Simulation summary

TaMoCo3Al7 [P1], Pb substituting for Al (next to 10 Al, 1 Mo and 1 Ta), 1 in 21 by r2SCAN+rVV10 -> substitutional energy 1.97 eV
CuSnSbSe₃ [P2₁/m], neutral vacant Sb site, 24-atom cell, from the pure elements by r2SCAN+SOC (remark: doubtful: it includes the strain energy of another functional's geometry) -> defect formation energy 0.46 eV